Simulation summary

r2SCAN+rVV10//rev-vdW-DF2 gives the reaction CH2CCH2* → CH2CCH* + H* on Mo/Si-terminated tetragonal MoSi2(110) (remark: the same calculation in rev-vdW-DF2 missed its lab check) an activation energy from the adsorbed reactant of 0.68 eV and a transition-state level on the energy profile, with the gas-phase reactant as zero of -1.95 eV. r2SCAN ΔSCF on r2SCAN+rVV10 geometries gives a surface N atom (bonded to 5 Ti, and to Al of the adsorbate; level with the adsorbate-free surface's top heavy atom) beside the adsorbed product of the step AlMe3 → AlMe2* + Me* on clean TiN(100) (coverage 0.86 per nm²) (remark: its lab check passed, but had no case like this; the program warned about the relaxation's electronic state; the product may have lower forms) a BE(N 1s) relative to the Fermi edge with single-line experimental calibration of 397.16 eV, a N 1s binding energy shift relative to the substrate peak of -0.05 eV, a N 1s CLS in the initial-state approximation, relative to the substrate peak of -0.12 eV and a final-state contribution to the N 1s core-level shift relative to the substrate peak of 0.07 eV. r²SCAN predicts that an O atom (bonded to 1 In and 3 Ga; 2.87 Å from the defect) at an O vacancy (charge 0; the missing O was bonded to 1 In and 2 Ga; nearest metals Ga at 1.7 Å, Ga at 2.0 Å, In at 2.4 Å, In at 2.9 Å and Ga at 3.7 Å) in amorphous InGaO_x (In/Ga = 2/1) (remark: such values missed their lab check; a learned potential made the glass; it may ionize in a larger cell) has a ¹⁷O QCC (C_Q) of 2.25 MHz and a quadrupole asymmetry parameter η of 0.20. RPBE on r2SCAN+rVV10 geometries predicts that a shorted parallel-plate capacitor made of (0001)-oriented WZ AlN and (111)-oriented, titanium-terminated TiN electrodes (8 cation planes thick, rock-salt TiN strained to fit the film, abrupt single-domain model, with 2/3 N added for each outermost cation at its top interface, at the bottom electrode) (remark: the same calculation in r2SCAN+rVV10 missed its lab check; an electrode reconstructed; includes any change in the interface's bonding) has an electron barrier change ΔΦn upon polarization switching (away from the electrode minus toward it) of -0.36 eV. r2SCAN+rVV10 gives tetragonal (P42/nmc) Hf0.25Zr0.75O2:Al with Al at a cation-site fraction of 6.25% and compensating V_O at an O-site fraction of 1.56% (stress-free, one quasi-random Zr23Hf7Al2O63 cell) (remark: not checked against measurements) a min(apc, bpc, cpc) of 5.057 Å, an intermediate edge length of the pseudocubic cell of 5.057 Å and a longest pseudocubic lattice parameter of 5.189 Å. r2SCAN+rVV10 gives acetylacetone (enol) adsorbed on bare α-Al2O3(1-102) (coverage 0.82 per nm², intact) (remark: at best metastable, as a reacted form is lower in r2SCAN+rVV10) a shortest adsorbate–surface O–Al distance of 1.90 Å, a d_min(H···O) of O-H···O hydrogen bonds, adsorbate H to acceptor of 2.23 Å, a largest change in d(C–O) from the free to the adsorbed molecule of 0.045 Å, a largest change in d(O–H) from the free to the adsorbed molecule of -0.032 Å and a largest C-C bond length change upon adsorption of -0.014 Å. r2SCAN + T-matrix and Boltzmann transport gives a Mn_Zn center in ZnO (neutral, 5 unpaired electrons, 1e20 defects/cm³) (remark: this method missed its lab check; leaves out scattering by the defect's spin or reorientation) an in-plane (⊥ c) lattice thermal conductivity at 300 K of 44.3 W m⁻¹ K⁻¹ and a phonon thermal conductivity parallel to the c-axis at T = 300 K of 48.6 W m⁻¹ K⁻¹. rev-vdW-DF2 predicts that CH3 adsorbed on Al-terminated Al3Ti(110) precovered with 15.0 F per nm² (1.4 nm² cell) (remark: the surface itself rearranges; the layer rearranges into a lower form than its reference; may include a further rebuilding of the surface) has a shortest C-Al distance (adsorbate C, surface Al) of 1.94 Å and an intra-adsorbate C–H bond length of 1.10 Å.